formula, symmetry, case, theory, remark, result
"(Mg, Ta)-codoped w-GaN with Mg on 8.33% and Ta on 4.17% of cation sites", -, "fully relaxed, single Ga42Mg4Ta2N48 SQS, single domain", LDA, not checked against measurements, elastic modulus C11 335 GPa; elastic modulus C12 134 GPa; elastic modulus C13 105 GPa; elastic modulus C33 357 GPa; elastic modulus C44 88 GPa
amorphous InGaZnO4, -, "O atom (bonded to 2 In and 1 Ga; 3.48 Å from the defect) at an O vacancy holding one H (charge +1; as H on metal; the missing O was bonded to 3 In and 1 Zn; nearest metals Zn at 1.9 Å, In at 2.0 Å, In at 2.4 Å, In at 2.4 Å and Ga at 3.5 Å)", HSE06 on r²SCAN geometries, such values missed their lab check; a learned potential made the glass, ¹⁷O NMR quadrupolar coupling parameter C_Q 6.32 MHz
zinc-blende SiGe, F-43m, "P on Si's site next to interstitial H, an ordered alloy, charge +1, spin 1/2, about C3v symmetry, nucleus: H with 1 P at 1.50 Å and 1 Ge at 1.85 Å, part of the defect, 1.85 Å from the atom with the most spin", PBEsol on HSE06 geometries, "this charge is never the stable one; rough, as it's sensitive to the k-mesh", ¹H isotropic hyperfine coupling constant -6.66 MHz; ¹H dipolar hyperfine coupling T (A∥ = a_iso + 2T) 13.0 MHz
Σ37 (610)[001] symmetric tilt grain boundary in CsCl-type RhAl, -, -, r2SCAN, -, "radius of the largest empty sphere, measured to the nearest atom center 2.29 Å"
decomposition of surface-bound MoOCl4 to surface-bound MoCl4 and O on Mo(110) with 7.1 coadsorbed CH3 per nm², -, slab cell with a surface area of 1.12 nm², harmonic transition-state theory on rev-vdW-DF2, "this method missed its lab check on clean surfaces' barriers; the barrier may be too high, as the path starts above the reactants' lowest state; the layer rearranges into a higher form than its reference, and a lower one may exist; may be too fast, as any rise to the separated fragments isn't counted", "log10 of the reactive sticking probability at 300 °C, assuming no blocking by the layer 0.0"
"EtSH adsorbed on bare α-quartz SiO2(0001), closed by siloxane bridges", -, "coverage 0.70 per nm², intact", RPBE-D3//r²SCAN+rVV10, not checked against measurements, ΔE_ads (negative means binding) -0.33 eV
gas-phase reaction SnEt → Sn + Et, -, -, r²SCAN-D4//PBE0-D3(BJ), spin-orbit coupling is treated only roughly, BDE_298 158.8 kJ mol⁻¹
an isolated pair of neutral S and Sb atoms, -, "lowest electronic state found, relative to the separate atoms", scalar-relativistic LDA, not checked against measurements, interatomic potential at 1.2 Å 57.94 eV; interatomic potential at 1.3 Å 37.52 eV; interatomic potential at 1.4 Å 23.14 eV; interatomic potential at 1.5 Å 13.10 eV; interatomic potential at 1.6 Å 6.237 eV; interatomic potential at 1.8 Å -1.298 eV
a free-standing (110) film of 8 cation layers cut from polar orthorhombic (Pca21) HfO2, -, "polar axis c, with 1 H2O taken up on each face per 36 Å² cell", one-shot HSE06 on r²SCAN+rVV10 orbitals and geometries, this method missed its lab check; sensitive to the arrangement of H; the k-mesh can miss a band edge, ionization energy from the bulk VBM averaged over both surfaces 7.27 eV
sinoite (Si2N2O), -, "Cr_Si defect, lowest-energy configuration for each charge state", r2SCAN, not checked against measurements, "charge-state -1 relaxation volume, Fermi level pinned to the valence band edge 11.2 Å^3; defect relaxation volume in charge state -1 at EF = E_CBM 0.6 Å^3"
the gas-phase dissociation Ir(NH2)2 → Ir(NH2) + NH2, -, -, ωB97M-V//ωB97X-D3(BJ), not checked against measurements, dissociation energy at 0 K 3.60 eV
"In-Ga-Zn oxide (amorphous, 4:2:3 metal atomic ratio)", -, "In atom (bonded to 5 O at 2.02 to 2.20 Å), pristine, quenched model 1", HSE06 on r²SCAN geometries, "such values missed their lab check, which had only other elements; a learned potential made the glass", indium-115 quadrupolar coupling C_Q -160 MHz
the reaction Rh(cyclo[CCHCHCHCH])(CO)2* → Rh(CO)2* + cyclo[CCHCHCHCH]* on Si-terminated MnP-type RhSi(011) (axes b < a < c), -, -, r²SCAN+rVV10//rev-vdW-DF2, the same calculation in rev-vdW-DF2 missed its lab check, energy barrier for the surface reaction from the adsorbed initial state 0.55 eV
gaseous SnH3Me, -, name: trihydrido(methyl)tin, ωB97X-D3(BJ), -, distance between the central Sn atom and a coordinating H atom 1.705 Å; distance between Sn and C 2.132 Å; θ(C–Sn–H) 110 degrees; θ(H–Sn–H) 109 degrees
"N2O on the Si(100)-(2×1):H surface, one H on every dimer atom", -, "coverage 0.85 per nm², reacted: split into N2 (unbound) and O (on Si), 1 N-O bond opened", HSE06-D3//r²SCAN+rVV10, not checked against measurements; other products may be lower, energy change on reactive adsorption of the gas-phase molecule (negative if exothermic) -4.53 eV
an isolated pair of neutral Ga and Nb atoms, -, "lowest electronic state found, relative to the separate atoms", scalar-relativistic PBE0, not checked against measurements, interatomic potential at 0.7 Å 594.6 eV; interatomic potential at 0.8 Å 352.2 eV; interatomic potential at 0.9 Å 219.7 eV; interatomic potential at 1 Å 140.8 eV; interatomic potential at 1.1 Å 91.23 eV; interatomic potential at 1.2 Å 59.34 eV